Computed values

compound & space group & theory & result \\
\hline
monoclinic SrZnF5 & No. 15 & r2SCAN meta-GGA & ⟨q_Bader⟩(Sr) 1.75 e; ⟨q_Bader⟩(Zn) 1.76 e; ⟨q_Bader⟩(F) -0.70 e \\
trigonal SrCaVF6 & No. 163 & r²SCAN+U & ⟨q_Bader⟩(Sr) 1.75 e; ⟨q_Bader⟩(Ca) 1.67 e; ⟨q_Bader⟩(V) 1.61 e; ⟨q_Bader⟩(F) -0.84 e \\
rhombohedral Sr6CdZr(BO3)6 & No. 148 & r2SCAN meta-GGA & ⟨q_Bader⟩(Sr) 1.65 e; ⟨q_Bader⟩(Cd) 1.38 e; ⟨q_Bader⟩(Zr) 2.70 e; ⟨q_Bader⟩(B) 2.40 e; ⟨q_Bader⟩(O) -1.58 e \\
rhombohedral Cs3Sm3ZrS8 & No. 166 & r²SCAN+rVV10 & ⟨q_Bader⟩(Cs) 0.81 e; ⟨q_Bader⟩(Sm) 1.95 e; ⟨q_Bader⟩(Zr) 2.23 e; ⟨q_Bader⟩(S) -1.31 e \\
orthorhombic Ca2Au3Al4Si2 & No. 65 & r2SCAN meta-GGA & ⟨q_Bader⟩(Ca) 1.42 e; ⟨q_Bader⟩(Au) -3.00 e; ⟨q_Bader⟩(Al) 1.79 e; ⟨q_Bader⟩(Si) -0.49 e \\
hexagonal CaIr6Si4 & No. 187 & r2SCAN meta-GGA & ⟨q_Bader⟩(Ca) 1.41 e; ⟨q_Bader⟩(Ir) -1.05 e; ⟨q_Bader⟩(Si) 1.22 e \\
tetragonal Ba2Zn4Ga3Ge & No. 115 & r2SCAN meta-GGA & ⟨q_Bader⟩(Ba) 1.21 e; ⟨q_Bader⟩(Zn) -0.17 e; ⟨q_Bader⟩(Ga) -0.39 e; ⟨q_Bader⟩(Ge) -0.59 e \\
Tl3CrSb2Se6 & C2/m & r²SCAN+rVV10 & ⟨q_Bader⟩(Tl) 0.53 e; ⟨q_Bader⟩(Cr) 1.27 e; ⟨q_Bader⟩(Sb) 1.03 e; ⟨q_Bader⟩(Se) -0.82 e \\